compound; space group; system; theory; result
Al2ScAs3; P-6m2, no. 187; -; DFT-r2SCAN; D(E) averaged from about 0.4 eV below to about 0.4 eV above EF 0.208 states/eV per atom
WN; P6_3/mmc, no. 194; Ta substituting for W (Ta_W) (site 2 of 2), substitution level 1/16; DFT-PBE; D(E) averaged from about 0.4 eV below to about 0.4 eV above EF 0.334 states/eV per atom
Hf2S; P6_3/mmc, no. 194; -; DFT-PBEsol; D(E) averaged from about 0.4 eV below to about 0.4 eV above EF 0.429 states/eV per atom
ordered Zr0.25Ti1.75N; Amm2, no. 38; -; DFT-r2SCAN; D(E) averaged from about 0.4 eV below to about 0.4 eV above EF 0.474 states/eV per atom
rammelsbergite (NiAs2); Pnnm, no. 58; -; rSCAN; D(E) averaged from about 0.4 eV below to about 0.4 eV above EF 0.340 states/eV per atom
ThCr2Si2-type Pd2BaAs2; -; Y substituting for Ba (Y_Ba), substitution level 1/5; DFT-PBE; D(E) averaged from about 0.4 eV below to about 0.4 eV above EF 0.448 states/eV per atom
Si2CGe; R3m, no. 160; -; DFT-PBE; "D(E) averaged from about 0.4 eV below to about 0.4 eV above EF 0.106 states/eV per atom; highest zone-center phonon frequency of the computed cell 718.3 cm⁻¹"
La2TiMoN4; P-6m2; neutral C interstitial, 32-atom cell; DFT-r2SCAN; D(E) averaged from about 0.4 eV below to about 0.4 eV above EF 0.274 states/eV per atom